First-principles data

compound; system; method; remark; isotropic ¹³⁹La hyperfine coupling a [MHz]; axial ¹³⁹La hyperfine coupling b (A∥ = a + 2b) [MHz]
hexagonal La₂O₃; hydrogen interstitial adjacent to a missing oxygen atom, charge -2, spin 3/2, on the O site with 4 La at a mean 2.39 Å, about C3v symmetry, nucleus: La with 6 O at 2.41 to 2.78 Å, with the most spin; HSE06 hybrid DFT; "hardly checked against measurements for such a metal; the ground state is unsure; the orbital term is left out, and may be large; the isotropic part lacks core polarization"; 170; 4.33